DFT results

- monoclinic Ge$_3$Si$_{13}$ (space group Cm, no. 8), neutral H interstitial, 32-atom host supercell, Ge-rich regime: SCAN (remark: doubtful: it includes the strain energy of another functional's geometry) formation energy E$_f$ 1.6 eV
- tetragonal HfZrO$_4$ (space group P$\bar{4}$m2, no. 115), neutral antisite Hf on the Zr sublattice, pure-element reservoirs, 24-atom supercell: PET-OMat-S (machine-learned potential) formation energy E$_f$ -0.3 eV
- monoclinic AlB$_4$N$_3$P$_2$ (space group Cm, no. 8), neutral N vacancy defect (site 2 of 3), pure-element reservoirs, 30-atom supercell: GGA-PBEsol formation energy E$_f$ 4.1 eV
- (101) tetragonal Bi$_2$O$_2$S surface (space group I4/mmm, no. 139), 3.6 Å thick film: GGA-PBEsol theoretical band-gap energy 1.8 eV
- triclinic MoTe$_4$Br (space group P$\bar{1}$, no. 2), Bi dopant on a Te site (site 3 of 4), 1 out of 16: PBE+D3(BJ) largest local magnetic moment (spin contribution) 0.297 Bohr magnetons
- trigonal NbSnS$_4$ (space group P$\bar{3}$m1, no. 164), In dopant on a Sn site, 1 out of 4: PBE+D3(BJ) average DOS within approximately ±0.4 eV of the Fermi level 0.444 states/eV per atom
- (11$\bar{2}$0) rhombohedral AlBiO$_3$ surface (space group R$\bar{3}$, no. 148), 5.0 Å thick film: r²SCAN E$_{vac}$ − E$_{CBM}$ 2.8 eV
- orthorhombic InBr (space group Cmcm, no. 63), 2D form, 1-layer: rev-vdW-DF2 cleavage energy E$_{cl}$ 0.3 J m-2
- (100) orthorhombic SnGeO$_4$ surface (space group Cmmm, no. 65), 6.5 Å thick film: GGA-PBEsol ionization potential 8.2 eV
- Si2GeN4 (space group P21/m), (010) surface, 7.4 Å film: GGA-PBE (remark: doubtful: it includes the strain energy of another functional's geometry) surface energy σ 2.4 J m-2
- NaSi2N3 (space group Cm), neutral N vacancy (5-fold site), 36-atom cell: PBE0 (remark: doubtful) theoretical widest band gap in the vicinity of the Fermi level 2.426 eV
- hexagonal MoRu (space group P$\bar{6}$m2, no. 187): PET-MAD-S 1.6 (machine-learned potential) mean atomic volume 15 Å³/atom
- ZrS2, sheet, under +1% of biaxial strain in its plane: r²SCAN ionization potential 6.9 eV
- (11$\bar{2}$0) wurtzite ZnSe surface, 6.0 Å thick film: GGA-PBEsol surface energy σ 0.4 J m-2 [expt.: ZnSe (F-43m): surface energy = 0.6 J/m² ((110) face, fracture energy, fracture experiments)]
- Sc3Cu2Ru (space group P-3m1): GGA-PBE bulk modulus B$_0$ 105 GPa
- trigonal Si$_6$CGe$_5$ (space group P3m1, no. 156), As dopant on a Ge site (site 1 of 5), 1 out of 15: PET-OMat-S (machine-learned potential) substitutional energy 0.2 eV
- orthorhombic Si$_3$CGe$_2$ (space group Imm2, no. 44), ε$_{biaxial}$ = +1.6%, strain plane (001) in the ordered-cell basis: GGA-PBEsol a 3.657 Å, b-axis lattice constant 11.12 Å, unit cell dimension c 5.094 Å
- TaGeSi (space group Cm): r²SCAN enthalpy of formation -0.2 eV atom⁻¹
- Pb$_3$BiSb$_5$Te$_{12}$, 2D form: GGA-PBE ionization potential 5.2 eV
- 3R-TaS$_2$ (space group R3m, no. 160), 2D form, 1-layer: PBE+D3(BJ) average nearest-neighbour interatomic distance 2.472 Å, vertical distance between the top and bottom atoms 3.135 Å, a 3.311 Å
- monoclinic ZrVS$_2$Se$_2$ (space group Pm, no. 6), 2D form, 2-layer: PBE+D3(BJ) theoretical band-gap energy 0.0 eV
- CuSe2 (space group Pa-3), (001) surface, 9.1 Å film: GGA-PBE WF 5.0 eV
- orthorhombic ZrSnS$_4$ (space group Imma, no. 74): PET-OMAD-S (machine-learned potential) bulk modulus B$_0$ 41 GPa
- (10$\bar{1}$1) hexagonal TiO$_2$ surface (space group P6$_2$22, no. 180), 7.8 Å thick film: GGA-PBE ionization potential 7.9 eV [expt.: TiO2 (phase not stated): ionisation energy = 7.3 eV]
- (11$\bar{2}$0) hexagonal SrPtAs surface (space group P6$_3$/mmc, no. 194), 6.5 Å thick film: r²SCAN WF 3.6 eV
- orthorhombic RhCo$_3$Ni (space group Imm2, no. 44): GGA-PBEsol mean atomic volume 11 Å³/atom
- trigonal Cd$_3$ZnS$_4$ (space group P3m1, no. 156), neutral Cd vacancy defect (site 2 of 3), cell size N$_{atoms}$ = 32: GGA-PBE theoretical widest band gap in the vicinity of the Fermi level 1.487 eV, theoretical occupied-unoccupied gap 0.000 eV
- trigonal In$_3$P$_2$Sb (space group P3m1, no. 156), S dopant on a Sb site, 1 out of 4: LDA theoretical occupied-unoccupied gap 0.000 eV
- tetragonal Fe$_2$CuNi (space group P4/mmm, no. 123): LDA net spin moment 1.5 μB per atom
- rhombohedral MgGeO$_3$ (space group R32, no. 155): GGA-PBE a 5.061 Å, unit cell dimension c 13.51 Å, mass density 4.817 g/cm3, average nearest-neighbour interatomic distance 1.953 Å, mean nearest-neighbour (NN) distance of germanium for a coordination number of 6 1.948 Å [expt.: MgGeO3 (ilmenite, R-3): density = 4.97 g/cm³]
- monoclinic Ti$_2$GeSi$_3$ (space group C2, no. 5): GGA-PBE average DOS within approximately ±0.2 eV of the Fermi level 0.371 states/eV per atom
- (11$\bar{2}$0) trigonal AlGaP$_2$ surface (space group P3m1, no. 156), 3.9 Å thick film: GGA-PBE ionization potential 5.9 eV